[OFR2] cubic BNi₂ (Fm-3m, cubic), (311) slab, 8.7 Å thick layer (remark: doubtful: it includes the strain energy of another functional's geometry): surface energy σ = 2.69 J m⁻²
[HISS] Mo3Cr (P4/mmm), (110) surface, 4.3 Å film (remark: doubtful: it includes the strain energy of another functional's geometry): surface energy σ = 3.44 J m⁻²
[PET-OMAD-S (machine-learned potential)] tetragonal CaSc₄Zn₅ (P4/mmm, tetragonal), (110) slab, 4.7 Å thick layer: surface energy σ = 1.14 J m⁻²
[DFT (LDA)] tetragonal Ni₆SeSnTe (I4mm, tetragonal), (100) slab, 5.6 Å thick layer (remark: doubtful: it includes the strain energy of another functional's geometry): surface energy σ = 1.19 J m⁻²
[HSE12s] monoclinic SSe₅Sn₅ (C2/m, monoclinic), (100) slab, 18.3 Å thick layer (remark: doubtful: it includes the strain energy of another functional's geometry): surface energy σ = 0.41 J m⁻²
[DFT-r2SCAN] hexagonal GaSn₂Y₆ (P-62m, hexagonal), (10-10) slab, 21.3 Å thick layer: surface energy σ = 1.04 J m⁻²
[SevenNet-0 (machine-learned potential)] orthorhombic-II HfO₂, (010) slab, 9.9 Å thick layer: surface energy σ = 0.98 J m⁻²
[DFT-r2SCAN] Ti2CrZn (P4/mmm), (110) surface, 10.8 Å film: surface energy σ = 2.30 J m⁻²
[DFT-PBEsol] orthorhombic Au₃CuIn (Pmmn, orthorhombic), (001) slab, 15.6 Å thick layer: surface energy σ = 0.89 J m⁻²
[PET-OMAD-S (machine-learned potential)] Ti2Ag (I4/mmm), (101) surface, 8.4 Å film: surface energy σ = 2.04 J m⁻²
[DFT-r2SCAN] TiAl2 (I41/amd), (001) surface, 12.1 Å film: surface energy σ = 1.73 J m⁻²
[PET-MAD-S 1.6 (machine-learned potential)] eta-AuSn₄ (Ccce, orthorhombic), (100) slab, 13.1 Å thick layer: surface energy σ = 0.51 J m⁻²